DFT results

According to HSE06, C on N's site next to a vacancy of B in BN (space group F-43m) (charge -1, spin 1/2, about Cs symmetry, nucleus: B with 4 N at 1.50 to 1.58 Å, 1.5 Å from the atom with the most spin, mean of 2 alike) (remark: in a test radical the isotropic part was over 25% off the all-electron value) has a principal ¹¹B hyperfine value (smallest in size) of -10.2 MHz, a principal ¹¹B hyperfine value (middle in size) of -15.3 MHz, a principal ¹¹B hyperfine value (largest in size) of -16.4 MHz and a core-polarization part of the isotropic ¹¹B hyperfine coupling of 1.52 MHz.